Calculated properties

Calculations on Sc4Zn2Ga5 (space group P2/m) with r2SCAN meta-GGA yield a formation energy from the elements of -0.51 eV per atom.
Calculations on TlScIn2F6 (space group R-3) with r2SCAN meta-GGA yield a formation energy from the elements of -2.79 eV per atom.
With r²SCAN+U, we obtain for RaSrCu3AmO7 (space group Pmm2) a formation energy from the elements of -1.97 eV per atom.
With r²SCAN+rVV10, we obtain for vacancy-ordered double perovskite Rb2ZrCl6 (space group Fm-3m) a formation energy from the elements of -2.35 eV per atom.
Calculations on BaLaCuCmO5 (space group Cmmm) with r2SCAN meta-GGA yield a formation energy from the elements of -2.83 eV per atom.
With r2SCAN meta-GGA, we obtain for Ti3TaRh (space group C2/m) a formation energy from the elements of -0.35 eV per atom.
With r²SCAN+rVV10, we obtain for SrAl2Te2Se2 (space group Cccm) a formation energy from the elements of -1.21 eV per atom.
Calculations on Li4Ra3As4 (space group Immm) with r²SCAN+rVV10 yield a formation energy from the elements of -1.02 eV per atom.
With r²SCAN+rVV10, we obtain for TlBBr3 (space group P2_1/c) a formation energy from the elements of -0.70 eV per atom.
With r2SCAN meta-GGA, we obtain for Y2Ni4ZnGe3 (space group P-4m2) a formation energy from the elements of -0.66 eV per atom.
With r2SCAN meta-GGA, we obtain for CsK(NO3)2 (space group C2/c) a formation energy from the elements of -1.05 eV per atom.
Calculations on PdSnAs (space group P21/c) with r2SCAN meta-GGA yield a formation energy from the elements of -0.34 eV per atom.
With r²SCAN+rVV10, we obtain for KTl2CdBr5 (space group Cmc2_1) a formation energy from the elements of -1.15 eV per atom.
With r²SCAN+U, we obtain for Ba2CrWO6 (space group I4/mmm) a formation energy from the elements of -2.73 eV per atom.
With r²SCAN+U+rVV10, we obtain for MgV2I6 (space group C2/m) a formation energy from the elements of -0.92 eV per atom.
Calculations on AlVF5 (space group Immm) with r²SCAN+U yield a formation energy from the elements of -3.47 eV per atom.
With r²SCAN+rVV10, we obtain for RbLiSiAs2 (space group C2/m) a formation energy from the elements of -0.55 eV per atom.
Calculations on RbTlPbF4 (space group I4mm) with r2SCAN meta-GGA yield a formation energy from the elements of -2.40 eV per atom.
Calculations on BiRhBr6 (space group C2) with r²SCAN+rVV10 yield a formation energy from the elements of -0.66 eV per atom.
As measured, CuZn3 (phase not stated) has a formation enthalpy of -30.1 kJ/mol (298 K). With r2SCAN meta-GGA, we obtain for CuZn3 (space group Cmcm) a formation energy from the elements of -0.07 eV per atom.
Calculations on SmPtGe (space group Pnma) with r2SCAN meta-GGA yield a formation energy from the elements of -1.20 eV per atom.
With r2SCAN meta-GGA, we obtain for Li3AmSb2 (space group P-3m1) a formation energy from the elements of -0.86 eV per atom.
Calculations on Nb2RuPdSn2 (space group I-42d) with r2SCAN meta-GGA yield a formation energy from the elements of -0.37 eV per atom.
With r²SCAN+rVV10, we obtain for NH4InCl4 (space group I4_1/a) a formation energy from the elements of -1.00 eV per atom.
Calculations on Y4GaI5 (space group C2/m) with r²SCAN+rVV10 yield a formation energy from the elements of -1.31 eV per atom.
With r2SCAN meta-GGA, we obtain for ZrVFe4 (space group F-43m) a formation energy from the elements of -0.08 eV per atom.
Calculations on La10Sn3Te3 (space group P-62m) with r2SCAN meta-GGA yield a formation energy from the elements of -1.09 eV per atom.
With r2SCAN meta-GGA, we obtain for LaCu2Au4 (space group I4/mmm) a formation energy from the elements of -0.41 eV per atom.
Calculations on Ru2ZrIn (space group Fm-3m) with r2SCAN meta-GGA yield a formation energy from the elements of -0.45 eV per atom.
With r2SCAN meta-GGA, we obtain for Ba2Sr7Ca2 (space group C2/m) a formation energy from the elements of 0.06 eV per atom.
Calculations on Sr3Ca5Mn8O23 (space group Pm) with r²SCAN+U yield a formation energy from the elements of -2.53 eV per atom.
With r²SCAN+rVV10, we obtain for La5Ge2Se2 (space group Cmce) a formation energy from the elements of -1.44 eV per atom.